DFT results

formula & symmetry & case & theory & remark & result \\
\hline
KVSe$_{2}$ & P6$_{3}$/mmc & - & r²SCAN & - & D$_{calc}$ 4.789 g/cm^3; nearest-neighbor distance averaged over all atoms 2.706 Å; unit-cell edge length a 3.525 Å; c-axis length 15.98 Å; average distance from the V site to its 6 nearest neighbors 2.540 Å \\
AgAu5In4Sb4 & P-1 & - & r²SCAN & - & unit-cell edge length a 6.863 Å; cell length b 6.875 Å; c-axis length 8.233 Å; D$_{calc}$ 10.02 g/cm^3; nearest-neighbor distance averaged over all atoms 2.751 Å; minimum distance from In to its nearest neighbors 2.770 Å \\
CaOsF6 & R-3m & - & GGA-PBEsol & - & calculated band gap E$_{g}$ 0.00 eV \\
Li2InGaSe4 & I-42m & - & GGA-PBEsol & - & electron band mass 0.12 m0 \\
HgZn$_{2}$SeTe$_{2}$ & P3m1 & - & HSE06 & - & calculated band gap E$_{g}$ 0.65 eV \\
COSe & R3m & (10$\bar{1}$0) biaxial strain, ε = +1.5% & LDA & - & electron band mass 1.16 m0 \\
InAlAs2 & P3m1 & on the lattice of InAlP2 & GGA-PBEsol & without LO-TO splitting & highest optical phonon frequency at Γ 400 cm^-1 \\
Pb$_{2}$SnS$_{3}$ & Amm2 & uniaxial strain ε = -0.5% along [001] & rev-vdW-DF2 & doubtful & orientationally averaged effective hole mass (harmonic average) 0.382 m0 \\